Calculated properties

* LaAgZnAs2 (space group P3m1), (11-20) face, 4.3 Å slab: PBE+D3(BJ) conduction band minimum below the vacuum level 2.88 eV